{"compound": "reaction Ru(PhEt)(chd)* → Ru(chd)* + PhEt* on Ru(0001) precovered with 0.6 PhEt per nm²", "system": "1.59 nm² cell, PhEt: ethylbenzene, chd: 1,3-cyclohexadiene", "method": "harmonic transition-state theory on RPBE//rev-vdW-DF2", "remark": "DFT didn't follow the whole path; may be too fast, as any rise to the separated fragments isn't counted; the reactant is unbound in this method, so this means little", "log10 of the forward rate constant in s⁻¹ (200 °C)": -0.5, "log10 of the forward rate constant in s⁻¹ (300 °C)": 1.8, "log10 of the forward rate constant in s⁻¹ (400 °C)": 3.4}
{"compound": "D019 Rh₃Mo", "space_group": "P6₃/mmc", "system": "r²SCAN geometry", "method": "LAK + Boltzmann transport with a constant mean free path", "remark": "the same calculation in r2SCAN missed its lab check", "ordinary weak-field Hall coefficient at 295 K (negative if electron-like) (field along a) [×10⁻¹⁰ m³/C]": 0.369, "ordinary weak-field Hall coefficient at 295 K (negative if electron-like) (field along c) [×10⁻¹⁰ m³/C]": 2.09, "ordinary weak-field Hall coefficient at 295 K (negative if electron-like) (averaged over directions) [×10⁻¹⁰ m³/C]": 0.944}
{"compound": "a-MoO₃ with 4.1 OH/nm² (Mo native oxide model)", "system": "MoOCl4 adsorbed, in-plane cell area 1.46 nm², pressure of the gas 10 Pa", "method": "transition-state theory on rev-vdW-DF2//r2SCAN+rVV10", "remark": "not checked against measurements; one patch of a glass that a learned potential made", "log10 of the equilibrium fractional coverage by the intact molecule, ignoring reactions (250 °C)": -6.5}
{"compound": "gaseous Ni(OH)(acac)⁺", "system": "cation of: (acetylacetonato)(hydroxo)nickel", "method": "ωB97M-V//ωB97X-D3(BJ)", "remark": "a ground state's spin is unsure; spin-contaminated", "ground-state spin multiplicity": 2}
{"compound": "vacancy-compensated Gd-doped Pca2₁ ZrO₂, Gd on 6.25% of cation sites and vacancies on 1.56% of O sites", "system": "(001) film, 0% biaxial strain, Zr₃₀Gd₂O₆₃ SQS cell, single domain, axis 1 = long axis, axis 3 ∥ P (fluorite reference)", "method": "r2SCAN", "remark": "not checked against measurements", "elastic constant C44 [GPa]": 74, "elastic constant C55 [GPa]": 72, "elastic constant C66 [GPa]": 106}
{"compound": "Si₂Ge≡Si• centre near the HfO₂/SiO₂/Si₀.₇₅Ge₀.₂₅(001) interface, Si₀.₇₅Ge₀.₂₅ pseudomorphically strained to Si", "system": "0.4 Å into the Si0.75Ge0.25 from interface 1, the upper (001) face of Si0.75Ge0.25 against SiO2, total charge +1, reaction: Si-H + H in a bond of the channel → bare Si + H2", "method": "HISS", "remark": "one path at one site in one model; the reactants have a lower arrangement; the same calculation in HSE06 missed its lab check", "energy of the initial state relative to the neutral dangling bond alone, H2 in the gas and a hole at the valence edge of Si0.75Ge0.25 [eV]": -0.40}
{"compound": "transition state in the aqueous cleavage of the Ge-Si bond of GeH2-Si on an edge of a ten-atom cage cut from silicon and capped with H, as on a (100) face, with Si elsewhere (a cluster model of SiGe) by HF", "system": "3 further explicit waters, etchant at 1 mol/L, direct path with no adduct; at this point: Ge-F forms, Ge-Si breaks and 4 H transfers", "method": "ωB97M-V/SMD//B3LYP-D4", "Ge-Si Wiberg bond order (bond to the leaving group)": 0.13, "intrinsic atomic orbital charge on the central Ge [e]": 0.65, "intrinsic atomic orbital charge on the leaving Si [e]": -0.24, "Ge-F Wiberg bond order (forming bond)": 0.50}
{"compound": "4H-SiC(0001) with 1 ML of OH (one atop each surface Si)", "system": "(dimethylamino)trimethylsilane adsorbed, slab cell with a surface area of 0.98 nm²", "method": "transition-state theory on r2SCAN+rVV10", "remark": "not checked against measurements; on the hexagonally stacked one of this polytype's two terraces", "Arrhenius activation energy of molecular desorption (250 °C) [eV]": 0.53, "log10 of the prefactor of molecular desorption in s⁻¹ (250 °C)": 17.9, "log10 of the rate constant of molecular desorption in s⁻¹ (150 °C)": 11.5, "log10 of the rate constant of molecular desorption in s⁻¹ (250 °C)": 12.7}
{"compound": "the reaction AlHF* → AlH* + F* on Rh(111)", "method": "RPBE//rev-vdW-DF2", "remark": "this method puts whole depositions too far uphill; a bond is so stretched that an adsorbate may be little more than its pieces", "reaction energy (each species adsorbed separately) [eV]": 2.37}
{"compound": "melt-quenched TaN interlayer about 15 Å thick between bcc Mo(110) electrodes", "system": "min. energy over 3 small samples, stack read from bottom to top, orientation relationship: close-packed rows parallel", "method": "PBEsol + Landauer transport", "remark": "the same calculation in r2SCAN missed its lab check on sharp joins of pure metals; a learned potential made the glass", "specific resistance [fΩ m²]": 5.24, "mean electron reflection probability [%]": 86.2, "Landauer conductance per area [×10¹⁵ S/m²]": 0.1646}
{"compound": "hydroxylated α-cristobalite SiO₂(101) with 4.9 single silanols per nm²", "system": "reaction O-Hf(NEtMe)3* + H2O2 → O-Hf(NEtMe)2(OOH)* + HNEtMe (co-reactant's ligand exchange; following O-H* + Hf(NEtMe)4 → O-Hf(NEtMe)3* + HNEtMe; the grafted Hf is bonded to one O and one OH of the surface), lateral cell area of 1.63 nm²", "method": "transition-state theory on RPBE//r2SCAN+rVV10", "remark": "r2SCAN+rVV10 missed its lab check on barriers; a barrierless path may exist", "log10 of the rate constant of crossing the barrier in s⁻¹ (from the adsorbed state, 100 °C)": 8.6, "log10 of the rate constant of crossing the barrier in s⁻¹ (from the adsorbed state, 200 °C)": 9.3, "log10 of the rate constant of crossing the barrier in s⁻¹ (from the adsorbed state, 300 °C)": 9.8, "log10 of the rate constant of crossing the barrier in s⁻¹ (from the adsorbed state, 400 °C)": 10.1}
{"compound": "freestanding Hf₀.₅Zr₀.₅O₂ membrane with (001) faces and 7 cation layers, derived from the monoclinic P21/c polymorph", "system": "clean surfaces, Hf and Zr occupying alternate lattice planes", "method": "r2SCAN+rVV10", "remark": "the same calculation in HSE06 missed its lab check; the k-mesh can miss a band edge", "ionisation energy (from the bulk band edge, face with the higher vacuum level) [eV]": 7.73, "ionisation energy (from the bulk band edge, face with the lower vacuum level) [eV]": 7.61}
{"compound": "clean beta-phase Ga₂O₃(010) substrate after Si₂Cl₆ adsorption", "system": "undissociated, 0.73 molecules/nm²", "method": "RPBE-D3//r2SCAN+rVV10", "remark": "not checked against measurements; partly dissociated, with a bond stretched by over 18%; the surface is metastable, as it has a lower form; at best metastable, as a reacted form is lower in r2SCAN+rVV10", "adsorption energy (negative if bound) [eV]": -1.93}
{"compound": "the gas-phase dissociative electron attachment e⁻ + Hf(NMe2)(OH)3 → Hf(OH)3 + NMe2⁻", "method": "B2GP-PLYP-D3(BJ)//ωB97X-D3(BJ)", "remark": "not checked against measurements", "thermochemical threshold energy at 0 K [eV]": 3.57}
{"compound": "In-substituted Si₃Ge (P-4m2, 6.25% of Ge atoms replaced, dopant density 7.5×10²⁰ cm⁻³)", "system": "non-SOC calculation, ordered alloy host at its undoped r2SCAN lattice constants, periodic neutral impurity array", "method": "HSE06 on r2SCAN geometries", "remark": "not checked against measurements", "dopant scattering potential for holes (rms matrix element times cell volume, between states 0.57 Å⁻¹ apart and 0.32 eV from the band edge) [eV Å³]": 150}
{"compound": "bare α-Al2O3(0001)", "system": "O atom (bonded to C, and to Al of the surface) of intact adsorbed acetone, coverage 0.73 per nm²", "method": "PBEsol ΔSCF on r2SCAN+rVV10 geometries", "remark": "less sure, as electrons probably drifted into a level that the hole pulls down", "core-level O 1s binding energy (from the vacuum level of the adsorbate-free surface, calibrated to one measured line) [eV]": 538.90, "core-level O 1s binding-energy shift (relative to the substrate's own line) [eV]": 3.43}